r²SCAN+U run on groutite (manganese oxyhydroxide), temperature: 600 K finished: cutoff frequency for 50% of the phonon heat transport = 107 cm⁻¹, cutoff frequency for 90% of the phonon heat transport = 263 cm⁻¹
r2SCAN run on pyrite-type platinum diphosphide, temperature: 300 K finished: cutoff frequency for 50% of the phonon heat transport = 93 cm⁻¹, cutoff frequency for 90% of the phonon heat transport = 153 cm⁻¹
r²SCAN+rVV10 run on orthorhombic RbBi3S5 (Pnma, orthorhombic), temperature: 300 K finished: cutoff frequency for 50% of the phonon heat transport = 30 cm⁻¹, cutoff frequency for 90% of the phonon heat transport = 127 cm⁻¹
r2SCAN run on BiMnS2Br (C2/m), at 300 K finished: cutoff frequency for 50% of the phonon heat transport = 32 cm⁻¹, cutoff frequency for 90% of the phonon heat transport = 124 cm⁻¹
r2SCAN run on orthorhombic CaAl2SiN4 (Pmn2_1, orthorhombic), temperature: 300 K finished: cutoff frequency for 50% of the phonon heat transport = 97 cm⁻¹, cutoff frequency for 90% of the phonon heat transport = 307 cm⁻¹
r2SCAN run on Sr2YbSbO6 (P21/c), at 300 K finished: cutoff frequency for 50% of the phonon heat transport = 58 cm⁻¹, cutoff frequency for 90% of the phonon heat transport = 159 cm⁻¹
r²SCAN+U run on orthorhombic InMoO4 (Cmmm, orthorhombic), temperature: 600 K finished: cutoff frequency for 50% of the phonon heat transport = 110 cm⁻¹, cutoff frequency for 90% of the phonon heat transport = 278 cm⁻¹
r2SCAN run on monoclinic potassium erbium tungstate, temperature: 300 K finished: cutoff frequency for 50% of the phonon heat transport = 55 cm⁻¹, cutoff frequency for 90% of the phonon heat transport = 320 cm⁻¹
r2SCAN run on Mn2GeS4 (Pnma), at 600 K finished: cutoff frequency for 50% of the phonon heat transport = 42 cm⁻¹, cutoff frequency for 90% of the phonon heat transport = 97 cm⁻¹
r²SCAN+rVV10 run on CdI2-type silicon disulfide, temperature: 300 K finished: cutoff frequency for 50% of the phonon heat transport = 128 cm⁻¹, cutoff frequency for 90% of the phonon heat transport = 272 cm⁻¹
r2SCAN run on LiNbO3-type ZnTiO3 (R3c), at 300 K finished: cutoff frequency for 50% of the phonon heat transport = 70 cm⁻¹, cutoff frequency for 90% of the phonon heat transport = 269 cm⁻¹
r2SCAN run on orthorhombic lithium metaborate dihydrate (LiB(OH)4) (Pbca, orthorhombic), temperature: 300 K finished: cutoff frequency for 50% of the phonon heat transport = 57 cm⁻¹, cutoff frequency for 90% of the phonon heat transport = 159 cm⁻¹
r2SCAN run on rhombohedral barium hexafluorostannate (BaSnF6) (R-3, rhombohedral), temperature: 300 K finished: cutoff frequency for 50% of the phonon heat transport = 62 cm⁻¹, cutoff frequency for 90% of the phonon heat transport = 234 cm⁻¹
r2SCAN run on Sr2MnN3 (P-1), at 600 K finished: cutoff frequency for 50% of the phonon heat transport = 58 cm⁻¹, cutoff frequency for 90% of the phonon heat transport = 180 cm⁻¹
r2SCAN run on trigonal ZnPtIrO6 (P-31c, trigonal), temperature: 300 K finished: cutoff frequency for 50% of the phonon heat transport = 68 cm⁻¹, cutoff frequency for 90% of the phonon heat transport = 176 cm⁻¹
r2SCAN run on hexagonal strontium aluminate (P6_3, hexagonal), temperature: 300 K finished: cutoff frequency for 50% of the phonon heat transport = 67 cm⁻¹, cutoff frequency for 90% of the phonon heat transport = 500 cm⁻¹